Computed values

ZrCl4/α-quartz SiO2(0001), geminal silanol density 9.7 nm⁻², molecular adsorption, coverage 0.70 nm⁻²
functional: rev-vdW-DF2//r2SCAN+rVV10
remark: the same calculation in r2SCAN+rVV10 missed its lab check
ΔE_ads (negative means binding): -0.83 eV